Simulation summary

compound & symmetry & case & theory & remark & result \\
\hline
3-atom rhenium nucleus on the clean TaC(100) surface & - & lowest in energy among the flat-lying isomers & r²SCAN+rVV10 & - & minimum Re-Re interatomic distance in the cluster 2.45 angstrom; d$_{min}$ to surface C 1.89 angstrom; q$_{B}$(cluster) -0.56 e; m$_{s}$ of the cluster (Hirshfeld, net) 0.0 Bohr magnetons; E$_{adh}$ (vs. isolated cluster at its as-adsorbed geometry, positive if bound) 11.84 eV \\
Sb on Ti's site in amorphous Ti42Si8N50 & - & mean over sites & PBEsol on r²SCAN geometries & not checked against measurements; a learned potential made the glass; some hops end in hardly any well; sites were chosen for an easy hop of the host's atom & migration energy for exchange with a neighbouring Ti vacancy 0.55 eV \\
scandium at the coincidence-lattice interface of copper (111) with the nitrogen-terminated (111) face of TiN & - & solute replacing Cu, d = 0.5 Å from the interface plane, solute density 1/0.66 nm⁻², coincidence cell 4:3, twist 30°, ε(TiN) = -2.4%, -2.4% & r2SCAN & not checked against measurements; an idealized interface, with no sites tried inside the TiN; the two sides sheared, so it depends on the coverage & ΔE$_{seg}$ (bulk Cu substitutional reference, negative = exothermic segregation) -2.46 eV \\
(101) surface of α-cristobalite SiO$_{2}$ with 4.9 Q³ silanols/nm² & - & band of the bend of OH bonded to Hf and Si (mixed with the Si-O stretch of OH bonded to Si; bend of OH bonded to Si; the higher in wavenumber of 2 such; 2 modes per cell) at the reacting site before the step Hf-O-H* + SiH(NMe2)3 → Hf-O-SiH(NMe2)2* + HNMe2 (earlier: HfCl4 binds at O-H and loses Cl as HCl, then H2O replaces the grafted group's Cl with OH, releasing HCl (three times)), 1.6 nm² surface cell & rev-vdW-DF2 & such values missed their lab check in r2SCAN+rVV10 & mean harmonic wavenumber weighted by IR intensity 980 cm^-1 \\
a free-standing (110) film of 4 cation layers cut from rutile (P42/mnm) GeO2 & - & 2×1 cell, with 2 HCl taken up on each face per 36 Å² cell & r²SCAN+rVV10 & not checked against measurements & surface energy per unit area (mean of both faces, relative to the crystal and free HCl at 0 K) 0.19 J/m^2; E$_{rel}$ (refs. bulk P42/mnm rutile and free HCl, 0 K) 52.0 meV per cation; adsorption energy per HCl relative to the bare film (negative if favorable) -1.382 eV \\
wurtzite AlN & P63mc & Mg on Al's site next to S on N's site, charge +1, spin 1/2, about Cs symmetry, nucleus: Al with 4 N at 1.87 to 1.90 Å, 4.63 Å from the atom with the most spin, mean of 2 alike & HSE06 & - & ²⁷Al nuclear quadrupole coupling constant (NQCC) -2.48 MHz; asymmetry of the EFG tensor 0.71; ∫(ρ↑ − ρ↓) dV over the atom's Voronoi cell 0.003 electrons; l = 1 component of the spin population in the atom's PAW sphere 0.002 electrons; N$_{d}$↑ − N$_{d}$↓ in the atom's PAW sphere 0.001 electrons \\
amorphous oxide with a metal composition of In:Ga:Zn = 5:1:6 & - & In atom (bonded to 6 O; 3.97 Å from the defect) at an O vacancy holding one H (charge +1; as H on metal; the missing O was bonded to 2 In and 2 Zn; nearest metals In at 1.8 Å, In at 2.1 Å, Zn at 2.4 Å, Zn at 2.7 Å and Zn at 2.9 Å) & r2SCAN & such values missed their lab check, which had only other elements; a learned potential made the glass; includes a lasting rearrangement of the glass & C_Q (e²qQ/h) of ¹¹⁵In -75 MHz; asymmetry η$_{Q}$ of the quadrupole coupling tensor 0.66 \\
monoclinic hafnium dioxide & - & calcium at the hafnium position next to a missing oxygen atom, lowest formation energy configuration for each q & r2SCAN & not checked against measurements & relaxation volume in charge state -2 with the Fermi level at the valence band maximum 7.0 Å3; ΔV$_{rel}$ (q = -2, E$_{F}$ = E$_{C}$) 5.3 Å3; linear strain dependence of the formation energy under in-plane biaxial tension on (001), defect charge -2, Fermi level pinned at the valence band edge -168 meV/%; first derivative of the defect formation energy with respect to tensile strain, [100] uniaxial stress, q = -2, Fermi level pinned at the top of the valence band -109 meV/% \\
V_O with 2 added F near the m-HfO$_{2}$(001)/a-SiO$_{2}$ interface & - & 2.0 Å from interface 1 on the amorphous SiO$_{2}$ side & HISS & one site in one model; not checked against measurements & binding energy (positive if bound) relative to 2 free F atoms (Fermi level at the VBM of monoclinic HfO2) 2.47 eV; binding energy (positive if bound) relative to 2 free F atoms (Fermi level at mid-gap of monoclinic HfO2) 8.99 eV \\
amorphous oxide with a metal composition of In:Ga:Zn = 2:1:3 & - & O atom (bonded to 1 In and 2 Ga; 3.72 Å from the defect) at interstitial H (charge -1; as a hydroxyl; nearest metals Ga at 2.3 Å, In at 2.7 Å, Zn at 2.7 Å, In at 2.9 Å and In at 3.0 Å) & r2SCAN & not checked against measurements; a learned potential made the glass; the structure isn't a minimum in HSE06; it may ionize in a larger cell; metals trap two of the electrons, and in HSE06 such forms are almost never as stable as charge +1; without the cell's charged background, about 0.2 eV higher per unit of positive charge; with the core hole its sign may differ & initial-state O 1s core-level binding energy shift relative to the O average in the defect-free film 0.17 eV; O 1s binding energy shift in the initial-state approximation, relative to the same atom without the defect 0.14 eV \\
vapor-phase ligand metathesis of RhCl3 with Ga(CH3)3 giving Rh(CH3)Cl2 and Ga(CH3)2Cl & - & - & PBE0-D3(BJ)//ωB97X-D3(BJ) & not checked against measurements; a ground state's spin is unsure & enthalpy of the singlet transition state for step 2 of 2 relative to the separated reactants at 298 K -114.7 kJ mol⁻¹ \\
amorphous oxide with a metal composition of In:Ga:Zn = 2:1:1 & - & O atom (neighbours In at 2.16 Å (which has 6 O), In at 2.20 Å (4 O), In at 2.30 Å (6 O), In at 2.32 Å (6 O); 3.62 Å from the defect) at an O vacancy holding one H (charge 0; as H on metal; the missing O was bonded to 3 In and 1 Zn; nearest metals In at 2.0 Å, In at 2.1 Å, In at 2.4 Å, Zn at 2.5 Å and Zn at 3.5 Å) & r2SCAN & a learned potential made the glass; it may ionize in a larger cell; this form is never the stable one in HSE06 & s-projected atomic spin population (PAW sphere) 0.008 electrons; p contribution to the atom's net spin in its projector augmented-wave (PAW) sphere 0.049 electrons \\
(100) germanium with a 2×1 dimer reconstruction and every dimer atom singly F-terminated & - & etch step (*Ge)GeF3 + F2(g) → *GeF + GeF4(g) (F2 breaking the last Ge-Ge back bond; once the site has reacted with 2 F2), cell area 1.28 nm² & RPBE//r²SCAN+rVV10 & not checked against measurements; may include the relief of strain in an etched pit & ΔE$_{rxn}$ with reactants and products at infinite separation -5.84 eV \\
bare C54-TiSi2(001) & - & surface Ti atom (bonded to 8 Si, and to N of the adsorbate; 0.1 Å above the adsorbate-free surface's top heavy atom) beside intact adsorbed MeNH2, coverage 0.64 per nm² & r²SCAN ΔSCF on r²SCAN+rVV10 geometries & its lab check passed, but had no case like this; the thin slab distorts; the surface is metastable, as it has a lower form; its calibration, in a metal, may not carry over & E$_{B}$(Ti 2p3/2) (E$_{F}$ = 0, calibrated to one experimental line) 454.02 eV \\
one CH4 molecule on free-standing monolayer 1H-MoS2 with a hole of one ring (three Mo and three S columns) & - & in its physisorption well & r²SCAN+rVV10 & the well may be in a higher spin state; the molecule can also react with the sheet & maximum displacement of the membrane atoms 0.04 angstrom; net magnetic moment 0.00 Bohr magnetons \\
inward H diffusion at the FM Ni(111) surface & - & most weakly bound H of a 14.7 atoms/nm² adlayer (7 per cell), others left on the surface, from its most stable surface site to the most stable site up to 2.15 Å deep, no tunneling & rev-vdW-DF2 + harmonic transition-state theory & not checked against measurements; the saddle leads to a state with another adatom moved & decadic logarithm of the 200 °C rate coefficient in s⁻¹ 5.2; decadic logarithm of the 300 °C rate coefficient in s⁻¹ 6.6; decadic logarithm of the 400 °C rate coefficient in s⁻¹ 7.6 \\